We ran DFT (LDA) on the (1 0 0) surface plane of Ni3Cu2Ga (space group Cmmm, orthorhombic) (d_slab = 5.5 Å) (remark: doubtful: it includes the strain energy of another functional's geometry) and found that its surface energy per unit area is 2.56 J/m^2.

We ran DFT-PBEsol on the neutral vanadium vacancy (site 3 of 3) in V5Al2C3 (space group R-3m, rhombohedral) (40 atoms per supercell, pure elements as reference) and found that its E_form is 3.50 eV.